We ran GGA-PBE on Al2GaN3 [No. 8] and found that its average volume per atom is 11 Å^3/atom.
We ran HSE06@PBE on Y3Si6N11 [No. 100] and found that its calculated smallest valence-to-conduction band gap at the same k-point is 4.458 eV.
When Ni3CuBi2 [P-6m2] is calculated with GGA-PBE, the formation energy from the elements is 0.3 eV/atom.
We ran rev-vdW-DF2 on a two-dimensional (2D) nanosheet of MoTeSe (remark: without LO-TO splitting) and found that its highest Γ-point phonon frequency is 316 cm^-1.